Calculated properties

Ge₄Si₅C₃ (space group #156), point defect Sb_Ge (site 1 of 4), 1 in 12
functional: OFR2
average DOS within approximately ±0.4 eV of the Fermi level: 0.130 states/eV per atom